Computed values

Al(CH3)(OH)Cl + H2O → Al(OH)2Cl + CH4 (gas-phase protonolysis) / ωB97X-D3(BJ) / activation entropy at 298 K and 1 bar (from separated reactants, singlet path): -151.4 J/(mol K) / zero-point contribution to the activation enthalpy (from separated reactants, singlet path): -0.7 kJ/mol
gas-phase protolysis TaH3Cp2 + HCl → TaH2Cp2Cl + H2 / ωB97X-D3(BJ) / activation entropy at 298 K and 1 bar (from separated reactants, singlet path): -128.0 J/(mol K) / zero-point contribution to the activation enthalpy (from separated reactants, singlet path): 4.4 kJ/mol
gas-phase reaction of copper N,N'-dimethylacetamidinate, Cu(Me-amd), with CH3 to form Cu(CH3NC(CH3)NCH2) and CH4, Me-amd: N,N'-dimethylacetamidinate / ωB97X-D3(BJ) / activation entropy at 298 K and 1 bar (from separated reactants, doublet path): -156.3 J/(mol K) / zero-point contribution to the activation enthalpy (from separated reactants, doublet path): 0.9 kJ/mol
MoCl3F + HF → MoCl2F2 + HCl (gas-phase protonolysis) / ωB97X-D3(BJ) / activation entropy at 298 K and 1 bar (from separated reactants, triplet path): -141.4 J/(mol K) / zero-point contribution to the activation enthalpy (from separated reactants, triplet path): 4.6 kJ/mol